Simulation summary

| formula | space group | system | method | remark | result |
|---|---|---|---|---|---|
| initially clean Al(111) surface with F at a coverage of 21.8 × 10¹⁴ cm⁻² | - | recoil ejection of AlF from the surface, kick along the outward normal to the group AlF as a whole with ligands that it shared with its neighbours, which has 3 Al-Al, 5 Al-F and 1 F-Al bonds to the surface and whose Al lies 1.01 Å below the highest atom, 0.83 nm² cell at 0 K | r2SCAN meta-GGA | this method missed its lab check on differences between elements' cohesive energies | rigid separation energy of neutral AlF from the surface (no atoms relaxed) 10.95 eV |
| NiAl | Pm-3m | under a constant hydrostatic tension of 2 GPa, in tension along [100], other stresses relaxed, stress and strain counted from the hydrostatic state | DFT (PBEsol) | past the first instability in r2SCAN | tensile Cauchy stress σ at a strain of 55% 40.0 GPa; tensile Cauchy stress σ at a strain of 57.5% 40.2 GPa; tensile Cauchy stress σ at a strain of 60% 40.2 GPa; tensile Cauchy stress σ at a strain of 62.5% 39.9 GPa; tensile Cauchy stress σ at a strain of 65% 39.3 GPa |
| reaction Ni(CH2CHCH2)(Cp)* → Ni(CH2CHCH2)* + (Cp)* on Si-terminated NiSi2(111) precovered with 5.2 I per nm² | - | 1.15 nm² cell | r2SCAN+rVV10//rev-vdW-DF2 | the same calculation in rev-vdW-DF2 missed its lab check on clean surfaces' barriers; DFT didn't follow the whole path | activation barrier relative to the adsorbed reactant 0.92 eV |
| substitutional Cu on Si sites at the (103)[010] symmetric tilt grain boundary of C11b-WSi2 | - | one solute atom per 1.00 nm² | RPBE | not checked against measurements | Rice-Wang change in work of separation per solute atom, solute at its most stable site on either fracture surface (negative if embrittling) 0.76 eV |
| C | Fd-3m | carbon self-interstitial next to a substitutional tin dopant, charge -1, Cs symmetry, local vibrational mode: the 2nd highest of 5 found about its light atoms | RPBE at r2SCAN's lattice | the defect has a further local mode, which wasn't calculated | harmonic vibrational frequency 1631 cm^-1 |
| V- and N-doped o-HfO2 (Pca2₁), V on 12.5% of cation sites and N on 6.25% of anion sites | - | stress-free, one quasi-random Hf28V4O60N4 cell, single domain, axis 1 the long one and 3 along the polarization as counted from fluorite | DFT-LDA | not checked against measurements | elastic modulus C44 81 GPa; elastic modulus C55 44 GPa; elastic modulus C66 103 GPa |
| the reaction Rh(cod)(Cp)* → Rh(cod)* + (Cp)* on Rh(111) precovered with 1.3 (Cp) per nm² | - | 1.57 nm² cell, cod: 1,5-cyclooctadiene | harmonic transition-state theory on r2SCAN+rVV10//rev-vdW-DF2 | the same calculation in rev-vdW-DF2 missed its lab check on clean surfaces' barriers; the path may rise further; only an estimate, as no saddle converged; the slab's lower magnetic state isn't used; may be too fast, as any rise to the separated fragments isn't counted | log₁₀ of the forward rate constant kf (s⁻¹) at 200 °C 6.5; log₁₀ of the forward rate constant kf (s⁻¹) at 300 °C 7.6; log₁₀ of the forward rate constant kf (s⁻¹) at 400 °C 8.4 |
| Σ5 (210)[001] symmetric tilt GB in CsCl-type RuAl with P on Al sites | - | 2.51 solute atoms per nm² | r2SCAN meta-GGA | - | shortest P–Ru interatomic distance 2.28 Å; shortest P–Al interatomic distance 2.67 Å; change in grain boundary normal expansion with respect to the clean boundary -0.04 Å |
| hydroxylated (101) face of α-cristobalite SiO2 with 4.9 OH nm⁻² present as single silanols | - | band of the rock of CH3 bonded to Si (the highest in wavenumber of 3 such; 3 modes per cell) at the reacting site before the step O-SiMe3* + ZrCl4 → O-ZrCl3* + SiMe3Cl (earlier: SiMe3(NMe2) binds at O-H and loses NMe2 as HNMe2), 1.6 nm² cell | rev-vdW-DF2 | not checked against measurements | integrated IR absorption intensity per cell, polarised along the surface normal 24 km/mol |
| H3PO4 attack on an AlCl2(H2O)-OAl(OH)2(H2O) cluster representing Al2O3 with Al–O bond rupture in aqueous medium | - | 3 further explicit waters, etchant at 1 mol/L, a path on which the metal first binds the new group | LC-ωPBE-D3(BJ)/SMD//B3LYP-D4 | this method missed its lab check; includes the metal's uptake of water; the metal may hold too few waters; forms with a further bridge, which can be much lower, were left out | reactant-complex free energy at 25 °C, referenced to the free reactants -42.3 kJ/mol; G_rel of the 1st TS (forming Al–O bond, 25 °C, zero at separated reactants) -19.0 kJ/mol; ΔG of the intermediate vs. separated reactants (bond intact, new ligand other than H2O on the metal, 25 °C) -51.9 kJ/mol; Gibbs free energy of TS2 (Al–O bond cleavage) relative to the separated reactants at 25 °C -19.1 kJ/mol; free energy of the product complex with respect to the isolated reactants at 25 °C -48.6 kJ/mol |
| metathesis reaction SiH2I2 + SiCl(CH3)3 → SiH2ClI + SiI(CH3)3 in the gas phase | - | - | PBE0-D3(BJ)//ωB97X-D3(BJ) | not checked against measurements | heat of reaction ΔH at 298 K 2.9 kJ/mol |
| In-Zn-O in the amorphous phase (In:Zn at. ratio 1:5) | - | 60 Zn atoms, defect-free, quenched sample 3 | HSE06 on r2SCAN geometries | such values missed their lab check; a learned potential made the glass | absolute zinc-67 quadrupolar coupling C_Q averaged over all zinc atoms 20.9 MHz; ⁶⁷Zn QCC C_Q (mean magnitude over the 53 atoms with oxygen coordination number 4) 20.2 MHz; ⁶⁷Zn QCC C_Q (mean magnitude over the 6 atoms with oxygen coordination number 5) 20.9 MHz |
| amorphous multicomponent oxide with In, Ga and Zn cations in a mole ratio of 4:2:3 | - | In atom (bonded to 6 O; 3.81 Å from the defect) at interstitial H (charge -1; as H on metal; nearest metals Zn at 1.6 Å, In at 2.0 Å, Zn at 2.7 Å, Zn at 2.8 Å and Zn at 3.1 Å) | r2SCAN meta-GGA | not checked against measurements; a learned potential made the glass; usually not the lowest form at this charge; includes a lasting rearrangement of the glass; without the cell's charged background, about 0.2 eV higher per unit of positive charge; with the core hole its sign may differ | In 1s binding energy shift without final-state effects, relative to the In average in the defect-free film 0.25 eV; In 1s BE shift (initial state only, same atom, defective minus pristine) 0.03 eV |
| transition state for the gas-phase protolysis reaction SiCl(CH3)2(NH2) + NH3 → SiCl(CH3)(NH2)2 + CH4 | - | singlet path | ωB97X-D3(BJ) | - | r_H–C (forming bond) 1.49 Å; Mayer bond order of the forming H-C bond 0.38 |
| gas-phase insertion Si(CH3)3(N(CH3)2) + GeH2 → CH3GeH2Si(CH3)2N(CH3)CH3 | - | - | PW6B95-D3(BJ)//ωB97X-D3(BJ) | - | heat of reaction ΔH at 298 K -149.1 kJ/mol |
| 2H-MoTe2 | P63/mmc | K on Mo's site | HSE06 hybrid DFT | this charge state isn't settled | nearest-neighbour distance dNN of K (neighbour: Te), charge -3 2.99 Å; off-centre displacement of the K atom at charge -3 0.09 Å |
| the gas-phase silylation CoCl2 + SiHCl3 → Co(SiCl3)Cl + HCl | - | - | PBE0-D3(BJ)//ωB97X-D3(BJ) | not checked against measurements; the saddle lies below the separated products | enthalpy change from separated reactants to the quartet-path TS at 298 K 106.2 kJ/mol |
| ferroelectric Pca2_1 Hf0.5Zr0.5O2(001) film sandwiched between O-terminated RuO2(100) electrodes under short-circuit conditions | - | 8 cation planes thick, ordered alloy, rutile RuO2 strained to fit the film, abrupt single-domain model, polarization counted from cubic fluorite, with 1/2 O removed and 1/2 F added for each outermost cation at its top interface, polarized toward the top interface | RPBE on r2SCAN+rVV10 geometries | not checked against measurements; an electrode reconstructed | out-of-plane electric field in the film (negative when opposite to the polarization) -7.1 MV/cm |
| SrZrO3 (perovskite, 8 f.u.) with Ga-for-Zr substitution (×2) and O vacancy (×1) | - | lowest arrangement found, stress-free, space group Amm2, pseudocubic axes a ≤ b ≤ c | r2SCAN+rVV10 | this method missed its lab check; the cell is polar, so this may be a frozen ferroelectric's response | ω_soft (E ∥ a) 73 cm^-1; b-axis soft-mode frequency 73 cm^-1; soft TO mode frequency for E ∥ c 121 cm^-1; proportion of the ionic dielectric response along a arising from the soft phonon 0.14; soft-mode fraction of the ionic dielectric constant along b 0.14; soft-mode fraction of the ionic dielectric tensor component ε_ion,cc 0.16 |
| a-Si3N4 with NH2 and NH surface densities of 4.3 and 4.3 nm⁻² | - | band of the antisymmetric N-H stretch of hydrogen-bonded NH2 bonded to Si (one mode per cell) at the reacting site before the step N-H* + SiMe3(NMe2) → N-SiMe3* + HNMe2, 1.2 nm² cell | DFT (PBEsol) | such values missed their lab check in r2SCAN+rVV10; one small patch, and a learned potential made the glass | harmonic frequency 3540 cm^-1 |
| zinc-blende InP | - | antisite phosphorus on the indium sublattice next to carbon substituting for phosphorus, charge +1, C3v symmetry, local vibrational mode: the 3rd highest of 8 found about its light atoms | r2SCAN meta-GGA | further local modes may be missing; may lie within the host's longitudinal optical band | harmonic vibrational frequency 348 cm^-1; harmonic vibrational frequency (64-site supercell, single k-point) 348 cm^-1; harmonic frequency with ¹³C substituted for ¹²C at the defect C atom 347 cm^-1 |
| bare InAs(110) surface with no adsorbates | - | gain peak (mostly the symmetric C-H stretch of CH3 bonded to Si) in the infrared difference spectrum (after less before, reacting groups only, field normal to the surface, 20 cm-1 line width) of the step SiMe3(NMe2) → SiMe3* + NMe2*, 1.6 nm² cell | r2SCAN+rVV10 | the product may have lower forms | harmonic frequency 3006 cm^-1 |
| amorphous Ga-Zn oxide (Ga:Zn = 5:1) | - | Zn atom (bonded to 4 O at 1.97 to 2.07 Å), defect-free, quenched sample 4 | HSE06 on r2SCAN geometries | such values missed their lab check; a learned potential made the glass | ⁶⁷Zn quadrupolar coupling constant C_Q -11.7 MHz |
| bare (110)-oriented RuO2 surface | - | ordered monolayer of the thiol C8H18S (R-SH → RS* + H*, R = octyl, H* on a surface anion), 2.55 molecules per nm², 1 per cell | optB88-vdW on rev-vdW-DF2 geometries | not checked against measurements; r2SCAN+rVV10's magnetism here may be an artefact; without spin, though the layer may be magnetic | reaction energy per molecule relative to the uncoated surface and gas-phase molecules (negative = favorable) -3.21 eV |